clean CoSi2(111) surface with Si–Co–Si trilayer termination, F atom (bonded to Si of the surface; one of 3 alike) of reacted SF4 (split into FS (on Co and Si) and 3 × F (on Si)), coverage = 0.91/nm2 by r²SCAN ΔSCF on r²SCAN+rVV10 geometries (remark: not checked against measurements; other products may be lower) -> ΔE_B(F 1s) + Φ(adsorbate-free surface), relative to the average over 4 F bonded to S in gaseous SF4 -3.84 eV, initial-state part of the F 1s shift (relative to F bonded to S in gaseous SF4, a mean over 4 such atoms, after adding the adsorbate-free surface's work function) -1.26 eV, final-state (screening) part of the F 1s shift (relative to F bonded to S in gaseous SF4, a mean over 4 such atoms, after adding the adsorbate-free surface's work function) -2.58 eV
stibnite antimony sulfide in Pnma, orthorhombic, interstitial N atom, under the most favourable growth conditions for the dopant, Δμ_N = -1.03 eV relative to the elemental phase by r²SCAN+rVV10 with HSE06 band edges (remark: a lower state may be missing; not checked against measurements) -> defect formation energy at the valence band maximum (q = -2) 5.81 eV, defect formation energy at the valence band maximum (q = -3) 6.35 eV, formation energy for E_F in the middle of the band gap 2.81 eV
amorphous indium gallium zinc oxide with an atomic ratio of In:Ga:Zn = 2:2:1, O atom (bonded to 2 In, 1 Ga and 1 Zn; 2.64 Å from the defect) at interstitial H (charge +1; as a hydroxyl; nearest metals In at 2.7 Å, Zn at 2.9 Å, In at 3.0 Å, Zn at 3.0 Å and In at 3.0 Å) by LAK on r²SCAN geometries (remark: such values missed their lab check; a learned potential made the glass; includes a lasting rearrangement of the glass; the sign means little, as η is near 1) -> NQCC C_Q for ¹⁷O 1.88 MHz
a-Ga-Zn-O (cation ratio Ga:Zn = 1:2), O atom (neighbours Ga at 1.86 Å (which has 4 O), Ga at 1.98 Å (5 O), Zn at 2.02 Å (3 O); 2.98 Å from the defect) at an O vacancy holding one H (charge 0; as H on metal; the missing O was bonded to 1 Ga and 3 Zn; nearest metals Ga at 2.0 Å, Zn at 2.0 Å, Zn at 2.3 Å, Zn at 2.4 Å and Ga at 3.6 Å) by DFT-r2SCAN (remark: not checked against measurements; a learned potential made the glass; this form is never the stable one in HSE06) -> Fermi contact coupling A_iso of ¹⁷O -52.0 MHz, oxygen-17 principal hyperfine parameter A of smallest magnitude -41.8 MHz, principal value of A(¹⁷O) with the second-largest magnitude -42.0 MHz, largest-magnitude principal value of the ¹⁷O hyperfine tensor -72.2 MHz
N-decorated Σ9 (114)[1-10] symmetric tilt grain boundary in bcc W, interstitial, 4.69 solute atoms/nm² by DFT-r2SCAN (remark: the solute changed the boundary's structure) -> minimum N–W separation 2.04 Å, net Bader charge of the N solute atom -1.54 e, extra boundary-normal displacement of the grains compared with the clean boundary (positive = expansion) 0.15 Å
bare InAs(111)B surface in its (2×2) phase, reaction PH2C(CH3)3(g) → PHC(CH3)3* + H* (dissociative adsorption) at two atoms of one trimer (bare As and bare As), 1.92 nm² simulation cell by r²SCAN+rVV10 -> P-As bond length of the newly formed bond in the product 2.34 Å, H-As bond length of the newly formed bond in the product 1.53 Å
Si0.5Ge0.5(100) passivated with OH on the Si end and H on the Ge end of every dimer, switching sides from one dimer to the next in the row, Ru atom (bonded to 4 O) of intact adsorbed RuO4, coverage = 0.82/nm2 by HSE06 ΔSCF on r²SCAN+rVV10 geometries (remark: its lab check passed, but had no case like this; one random arrangement of the alloy; its calibration, in a metal, may not carry over; at best metastable, as a reacted form is lower; a bond of the surface opens; less sure, as electrons probably drifted into a level that the hole pulls down; functionals disagree widely; less sure for a transition metal in a compound) -> Ru 3d5/2 binding energy (referenced to the vacuum level of the adsorbate-free surface, calibrated to one measured line) 289.12 eV
amorphous indium gallium zinc oxide with an atomic ratio of In:Ga:Zn = 2:3:1, O atom (bonded to 2 In and 1 Ga at 1.86 to 2.09 Å), defect-free, melt-quenched sample 5 by DFT-r2SCAN (remark: such values missed their lab check; a learned potential made the glass) -> NQCC C_Q for ¹⁷O 5.83 MHz, EFG asymmetry parameter η 0.37
the reaction Ru(CH2CHCHCH2)(PhEt)* → Ru(PhEt)* + CH2CHCHCH2* on Ru(10-15) precovered with 11.8 H per nm², 1.69 nm² cell, PhEt: ethylbenzene by harmonic transition-state theory on optB88-vdW//rev-vdW-DF2 (remark: the same calculation in rev-vdW-DF2 missed its lab check on clean surfaces' barriers; an adsorbate's ring lies on the surface, and has nearly left its metal; may be too fast, as any rise to the separated fragments isn't counted) -> log10(k_f/s⁻¹) at 200 °C 8.7, log10(k_f/s⁻¹) at 300 °C 9.5, log10(k_f/s⁻¹) at 400 °C 10.1
silicon (Si) in Fd-3m, cubic, 30° Shockley partial dislocation with an Ca interstitial, Burgers vector 1/6⟨112⟩, line along ⟨110⟩, glide plane (111), core structure: glide set, with its core atoms paired along the line, one defect per 15.4 Å of line by DFT-r2SCAN -> d_NN(Ca) at the dislocation core, q = +2 2.80 Å, Löwdin charge on Ca at the dislocation core in charge state +2 1.77 e, core-centre distance of the minimum-energy site, charge +2 0.9 Å, ΔV/V (Voronoi) of its most favorable site in the clean core (q = +2) 3.1 %
gaseous W(PH3), name: (phosphine)tungsten by CCSD(T)//ωB97X-D3(BJ) (remark: not checked against measurements; a ground state's spin is unsure; the neutral has a lower form; this method's vertical and adiabatic electronic energies are in an impossible order, so at least one is poor) -> adiabatic electron affinity (rearranged anion) 2.14 eV
substitutional W (Ni site) at the (101) twin boundary of NiSi in the MnP structure, number of solute atoms per unit GB area = 0.99 nm⁻² by DFT-r2SCAN (remark: not checked against measurements; a lower structure may exist) -> E_seg (best site, relative to the matching site in bulk NiSi, negative if bound) -0.21 eV